DFT results

trigonal FeCo3Pd2 intermetallic (P3m1, No. 156), (11-20) surface, t_film = 6.5 Å by HSEsol -> electronic DOS in a window of about ±0.2 eV centered on the Fermi energy 0.254 states/eV per atom, DOS spin polarization near EF -12.16 %, largest single-site spin moment (m_max) 3.336 μ_B
orthorhombic Ta5Ru6Ni intermetallic (Immm, No. 71), (001) surface, t_film = 6.4 Å by DFT (PBEsol) (remark: doubtful) -> electronic DOS in a window of about ±0.2 eV centered on the Fermi energy 0.917 states/eV per atom
TiRuRhZn intermetallic, (110) thin film, approximately 8 Å thick, with Ni on the outermost Rh sites by DFT (PBEsol) (remark: doubtful) -> electronic DOS in a window of about ±0.2 eV centered on the Fermi energy 0.661 states/eV per atom
trigonal Fe2Co3Ga intermetallic (P-3m1, No. 164), (10-10) surface, t_film = 10.3 Å by DFT (PBEsol) -> electronic DOS in a window of about ±0.2 eV centered on the Fermi energy 0.596 states/eV per atom, DOS spin polarization near EF -32.00 %, largest single-site spin moment (m_max) 2.937 μ_B